{"formula": "cotunnite-type barium hydride", "case": "lanthanum replacing barium, substitution level 1/8", "xc": "DFT (LDA)", "substitution energy E_sub [eV]": 0.40}
{"formula": "In5GaPAs5", "sg": "P3m1, No. 156", "case": "germanium replacing arsenic (site 2 of 5), substitution level 1/15", "xc": "AM05", "remark": "doubtful: it includes the strain energy of another functional's geometry", "substitution energy E_sub [eV]": 1.20}
{"formula": "GeSi3O8", "sg": "P-4, No. 81", "case": "boron replacing silicon (site 2 of 2), substitution level 1/6", "xc": "DFT-r2SCAN", "remark": "doubtful: it includes the strain energy of another functional's geometry", "substitution energy E_sub [eV]": 4.80}
{"formula": "ZrPt3Si4", "sg": "Pm", "case": "Ta substituting for Zr, under -3% of biaxial strain in the (001) plane (on the ordered crystal's own axes), 1 in 4", "xc": "DFT-PBE", "remark": "doubtful: it includes the strain energy of another functional's geometry", "substitution energy E_sub [eV]": 0.16}
{"formula": "Sn2PbSi", "sg": "P2_1/m, No. 11", "case": "gallium replacing lead, substitution level 1/8", "xc": "DFT-PBEsol", "substitution energy E_sub [eV]": -0.47}
{"formula": "Al2PAs", "sg": "P3m1", "case": "Zn substituting for Al (next to 3 As and 1 P), 1 in 18", "xc": "MACE-MPA-0 (machine-learned potential)", "substitution energy E_sub [eV]": 1.15}
{"formula": "delta-tungsten mononitride", "sg": "P-6m2, No. 187", "case": "niobium replacing tungsten, substitution level 1/18", "xc": "DFT-PBE", "substitution energy E_sub [eV]": -2.31}
{"formula": "zinc-blende SiGe", "sg": "F-43m", "case": "Sb substituting for Si, 1 in 16", "xc": "PW91", "remark": "doubtful: it includes the strain energy of another functional's geometry", "substitution energy E_sub [eV]": 1.03}
{"formula": "alpha-silicon nitride", "case": "aluminum replacing silicon (site 2 of 2), substitution level 1/12", "xc": "DFT-PBE", "substitution energy E_sub [eV]": 1.39}
{"formula": "Zr3Ti2Si3", "sg": "P6_3/mcm, No. 193", "case": "hafnium replacing zirconium, substitution level 1/12", "xc": "PET-OMat-S (machine-learned potential)", "substitution energy E_sub [eV]": 0.09}
{"formula": "GaP", "sg": "R3m", "case": "Cd substituting for Ga, under +1.6% of biaxial strain in the (111) plane, 1 in 16", "xc": "DFT (LDA)", "substitution energy E_sub [eV]": 1.20}
{"formula": "WMo3Se3Te5", "sg": "P3m1, No. 156", "case": "arsenic replacing tellurium (site 1 of 5), substitution level 1/15", "xc": "optB88-vdW", "substitution energy E_sub [eV]": 0.59}
{"formula": "TiTaAl4", "sg": "Amm2, No. 38", "case": "tungsten replacing tantalum, substitution level 1/6", "xc": "PET-MAD-S 1.6 (machine-learned potential)", "substitution energy E_sub [eV]": 0.72}
{"formula": "Ti2Se3Te", "sg": "P3m1, No. 156", "case": "iodine replacing selenium (site 3 of 3), substitution level 1/12", "xc": "r²SCAN+rVV10", "remark": "doubtful: it includes the strain energy of another functional's geometry", "substitution energy E_sub [eV]": 0.08}
{"formula": "TaSiC2", "sg": "R3m", "case": "As substituting for C (next to 3 Si and 1 Ta), 1 in 14", "xc": "PET-OMAD-S (machine-learned potential)", "substitution energy E_sub [eV]": 0.54}
{"formula": "Au2Ag3Cu3", "sg": "P4mm, No. 99", "case": "platinum replacing gold (next to 4 Ag and 8 Cu), substitution level 1/8", "xc": "WC", "remark": "doubtful: it includes the strain energy of another functional's geometry", "substitution energy E_sub [eV]": -0.27}
{"formula": "CaHgGeSe3", "sg": "P-6, No. 174", "case": "indium replacing germanium, substitution level 1/6", "xc": "optB88-vdW", "remark": "doubtful: it includes the strain energy of another functional's geometry", "substitution energy E_sub [eV]": -0.58}
{"formula": "Sr2Ca2SiGe", "sg": "Pmn2_1, No. 31", "case": "lanthanum replacing calcium (next to 1 Ge and 3 Si), substitution level 1/8", "xc": "DFT-PBEsol", "substitution energy E_sub [eV]": 0.33}
{"formula": "GeSi2N4", "sg": "Pm", "case": "Al substituting for Ge (site 1 of 2), 1 in 4", "xc": "DFT-PBE", "substitution energy E_sub [eV]": -1.29}
{"formula": "W4S7Te", "sg": "P3m1, No. 156", "case": "tantalum replacing tungsten (site 4 of 4), substitution level 1/12", "xc": "PET-OMat-S+D3(BJ) (machine-learned potential)", "substitution energy E_sub [eV]": -0.83}
{"formula": "TaNbC2", "sg": "Pmma", "case": "Sn substituting for Nb, 1 in 8", "xc": "DFT-PBE", "remark": "doubtful: it includes the strain energy of another functional's geometry", "substitution energy E_sub [eV]": 5.99}
{"formula": "Al2SbAs", "sg": "P-4m2", "case": "P substituting for As, 1 in 8", "xc": "AM05", "remark": "doubtful: it includes the strain energy of another functional's geometry", "substitution energy E_sub [eV]": -0.11}
{"formula": "ruthenium(III) bromide (RuBr3)", "sg": "P6_3/mcm, No. 193", "case": "chlorine replacing bromine, substitution level 1/18", "xc": "rev-vdW-DF2", "substitution energy E_sub [eV]": -0.20}
{"formula": "GaAlCO", "sg": "P3m1", "case": "Si substituting for Al, 1 in 9", "xc": "AM05", "remark": "doubtful: it includes the strain energy of another functional's geometry", "substitution energy E_sub [eV]": 1.64}
{"formula": "Hf2ZrTi2N5", "sg": "C2/m", "case": "Nb substituting for Ti, 1 in 6", "xc": "PET-MAD-S 1.6 (machine-learned potential)", "substitution energy E_sub [eV]": 1.47}
{"formula": "HfZr3Si4S4", "sg": "I4mm", "case": "Cl substituting for S (next to 5 Zr), 1 in 8", "xc": "DFT (LDA)", "remark": "doubtful: it includes the strain energy of another functional's geometry", "substitution energy E_sub [eV]": 0.78}
{"formula": "BeSnAs2", "sg": "R3m, No. 160", "case": "aluminum replacing tin, substitution level 1/7", "xc": "DFT-PBE", "substitution energy E_sub [eV]": -0.51}
{"formula": "Nb2WMoS8", "sg": "Pmm2, No. 25", "case": "indium replacing niobium (site 2 of 2), substitution level 1/4", "xc": "r²SCAN+rVV10", "substitution energy E_sub [eV]": 4.19}
{"formula": "Mo2S2SeTe", "sg": "P3m1", "case": "P substituting for Se, 1 in 4", "xc": "MACE-MPA-0+D3(BJ) (machine-learned potential)", "substitution energy E_sub [eV]": 1.18}
{"formula": "α2-trititanium aluminide", "case": "silicon replacing aluminum, substitution level 1/6", "xc": "DFT-PBEsol", "substitution energy E_sub [eV]": -0.92}
{"formula": "half-Heusler TaRuSb", "case": "molybdenum replacing tantalum, substitution level 1/8", "xc": "DFT-PBEsol", "remark": "doubtful", "substitution energy E_sub [eV]": 1.43}
{"formula": "MoSi3C4", "sg": "P3m1", "case": "P substituting for C (site 4 of 4), 1 in 16", "xc": "MACE-MPA-0 (machine-learned potential)", "substitution energy E_sub [eV]": 1.78}